Calculated properties

With r2SCAN+rVV10, we obtain for the reaction Si-Si + H2S → Si-SH + H-Si of one molecule with one Si-Si bond in amorphous Si40C44H60 (SiC:H, [H] = 42 at.%) (one representative reaction site, Si(a)–Si(b) = 2.31 Å, attacked Si(a) bonded to 1 H, 2 C, 1 Si, leaving Si(b) bonded to 2 C, 2 Si, ∠Si(a)–Si(b)–X = 103°, 113°, 114°) (remark: the glass is a bond-switching model) a ΔZPE of the pre-reaction complex (vs. free molecule + bare glass) of 0.09 eV and a zero-point energy correction to the reaction energy (relative to the free gas and the empty glass) of 0.10 eV.